Computed values

LDA predicts that the (101) surface plane of tetragonal Cs$_2$TeCl$_4$I$_2$ in No. 139 (18.8 Å film) has an electron affinity χ of 4.0 eV.
HSE03 predicts that the (010) surface plane of orthorhombic EuCl$_2$ in No. 62 (6.6 Å film) has an electron affinity χ of 2.5 eV.
HSE06 gives the (11-20) surface of Mg4ZnSe5 in R3m (8.3 Å film) an electron affinity χ of 3.2 eV.
r2SCAN gives an atomically thin sheet of monoclinic ordered W$_{0.2}$Mo$_{0.8}$S$_2$ in No. 8 (1 layer) an electron affinity χ of 4.3 eV.
LDA gives an atomically thin sheet of rhombohedral SnAs in No. 160 (3 layers) (remark: doubtful) an electron affinity χ of 4.6 eV.
rVV10 gives an atomically thin sheet of rhombohedral Li$_2$SeI$_6$ in No. 148 (2 layers) an electron affinity χ of 4.9 eV.
r2SCAN gives the (11$\bar{2}$0) surface plane of rhombohedral KAcSeTe in No. 160 (4.6 Å film) an electron affinity χ of 2.1 eV.
r2SCAN predicts that the (11-20) surface of Li2TiN2 in P-3m1 (7.6 Å film) has an electron affinity χ of 2.6 eV.
HSE06 predicts that the (100) surface plane of tetragonal ZnIn$_2$GeN$_4$ in No. 121 (9.5 Å film) has an electron affinity χ of 6.0 eV.
r2SCAN+D3(BJ)-ATM predicts that the (010) surface of LaTaN2O in P21/m (7.8 Å film) has an electron affinity χ of 1.6 eV.
HSE06 gives the (010) surface plane of monoclinic Pb$_5$SSe$_3$Te in No. 8 (8.7 Å film) an electron affinity χ of 3.3 eV.
LDA gives a (11$\bar{2}$0) slab of Li$_2$TlAsI$_6$ (about 11 Å thick (on the ordered crystal's own axes), with Br for the outermost I) (remark: doubtful: a label or description may not fit the structure that was computed) an electron affinity χ of 4.6 eV.
HSE06 gives the (11$\bar{2}$0) surface plane of trigonal Rb$_2$HfF$_6$ in No. 164 (9.1 Å film) an electron affinity χ of 1.8 eV.
r2SCAN predicts that the (010) surface plane of orthorhombic Ca$_2$PF in No. 59 (4.2 Å film) has an electron affinity χ of 1.8 eV.
LDA predicts that the (100) surface of B5N4P in I-4 (12.1 Å film) has an electron affinity χ of 4.7 eV.
r2SCAN predicts that the (001) surface plane of orthorhombic BaCu$_2$HfSe$_4$ in No. 23 (12.7 Å film) has an electron affinity χ of 3.4 eV.
HISS gives the (11$\bar{2}$0) surface plane of rhombohedral CaLaAsSe in No. 160 (10.7 Å film) an electron affinity χ of 2.8 eV.
TASK gives the (001) surface plane of tolovkite (IrSbS) in No. 198 (6.0 Å film) an electron affinity χ of 4.1 eV.
HSE06 predicts that the (010) surface plane of orthorhombic Ag$_2$TeS$_2$Se in No. 36 (4.2 Å film) has an electron affinity χ of 3.6 eV.
r2SCAN+D3(BJ) gives a sheet of CdHgTe2 in P21/c (1 layer) an electron affinity χ of 4.1 eV.
PBEsol predicts that the (111) surface plane of vacancy-ordered double perovskite Cs$_2$TeCl$_6$ (18.1 Å film) has an electron affinity χ of 3.4 eV.
HSE06 predicts that the (100) surface plane of tetragonal MgZn$_2$Te$_3$ in No. 119 (6.5 Å film) has an electron affinity χ of 3.3 eV.
r2SCAN+D4 predicts that the (110) surface plane of orthorhombic Fr$_2$Te$_3$ in No. 36 (13.9 Å film) has an electron affinity χ of 3.0 eV.
sX-LDA gives the (11$\bar{2}$0) surface plane of rhombohedral CsSrBr$_3$ in No. 148 (8.1 Å film) an electron affinity χ of 2.5 eV.